{"compound": "Hf4TaSe10", "space_group": "C2/m", "system": "neutral Cu interstitial, 30-atom cell, from the pure elements", "method": "r2SCAN+D3(BJ)", "remark": "doubtful: the cells may differ in a second way, such as a distortion that only some of them made, so their differences needn't come from the stated change", "formation enthalpy [eV]": 0.4}
{"compound": "Tl3SeI", "space_group": "P63/mmc", "system": "neutral Se vacancy, 30-atom cell", "method": "HSE06", "theoretical largest spacing between adjacent energy levels near the Fermi level [eV]": 0.878}
{"compound": "(100) AlCu2Ni surface", "space_group": "I-4m2", "system": "d_slab = 9.1 Å", "method": "r2SCAN+rVV10", "DOS within ~0.2 eV of E_F [states/eV per atom]": 0.439}
{"compound": "SnGe11Si2", "space_group": "Cm", "system": "neutral missing Si atom (site 1 of 2), cell size N_atoms = 42", "method": "LDA", "total magnetization of the cell [μ_B]": 0.000, "highest spin moment of any atom [μ_B]": 0.000}
{"compound": "InAl3P3As", "space_group": "P1", "system": "Sn substituting for Al (site 2 of 3), 1 in 12", "method": "HSE06", "remark": "doubtful: it includes the strain energy of another functional's geometry", "substitutional energy [eV]": 2.4}
{"compound": "Pt4HfSe10", "space_group": "P-3m1", "system": "neutral interstitial Se, relative to the pure elements, supercell of 45 atoms", "method": "r2SCAN+D3(BJ)", "formation enthalpy [eV]": 1.4}
{"compound": "ordered Sc0.4In0.4Al0.2N", "space_group": "R-3m", "system": "neutral missing In atom, cell size N_atoms = 40", "method": "r2SCAN", "average outward movement of the atoms coordinating the defect site [Å]": 0.108, "maximum host-atom displacement [Å]": 0.119}
{"compound": "ZrIn3Y3Te8", "space_group": "R-3m", "system": "neutral Zr-on-In antisite defect, cell size N_atoms = 30", "method": "HSE06", "remark": "doubtful: the moment doesn't fit the electron count, so bands are partly filled on this k-mesh", "theoretical HOMO-LUMO energy gap ΔE_HL [eV]": 0.000, "total magnetization of the cell [μ_B]": 2.501, "highest spin moment of any atom [μ_B]": 1.341}